An In atom (bonded to 6 O; 2.84 Å from the defect) at two interstitial H from a split H2 (charge 0; as one H on metal and a hydroxyl; the metals nearest to either H are In at 1.7 Å, In at 2.7 Å, In at 2.8 Å, In at 2.9 Å and In at 3.2 Å) in amorphous In2O3 was studied in HSE06 on r2SCAN geometries (remark: such values missed their lab check, which had only other elements; a learned potential made the glass; includes a lasting rearrangement of the glass), where its ¹¹⁵In quadrupolar coupling constant C_Q equals -298 MHz.
CH$_{2}$OH adsorbed on the Ir(211) surface precovered with 9.1 × 10^14 CO/cm² (slab area 1.09 × 10⁻¹⁴ cm² per cell) was studied in optB88-vdW//rev-vdW-DF2 (remark: the same calculation in rev-vdW-DF2 missed its lab check on clean surfaces; the layer rearranges into a higher form than its reference, and a lower one may exist; an adsorbed state may be short-lived), where its weakening of adsorption relative to the clean surface (positive if weaker) equals 1.01 eV.